r2SCAN meta-GGA predicts that Al_Si near the Si$_{3}$N$_{4}$/Al$_{0.25}$Ga$_{0.75}$N polar-face interfaces (amorphous Si$_{3}$N$_{4}$ on Al$_{0.25}$Ga$_{0.75}$N(0001) (metal polarity), interface 1, 1.7 Å into the Si$_{3}$N$_{4}$, N coordination 4) (remark: one site in one model; shallow levels aren't counted) has a stable charge with the Fermi level at the VBM of Al0.25Ga0.75N of 0.00 e and a stable charge with the Fermi level at the CBM of Al0.25Ga0.75N of -1 e.
TASK predicts that an O vacancy with added F near the interface of SiO2 on the polar faces of Al0.25Ga0.75N (1.0 Å into the amorphous SiO2 from interface 1, the metal face, (0001), of Al0.25Ga0.75N against SiO2) (remark: one site in one model; shallow levels aren't counted) has a stable charge with the Fermi level at the VBM of Al0.25Ga0.75N of 1 e and a stable charge with the Fermi level at the CBM of Al0.25Ga0.75N of -1 e.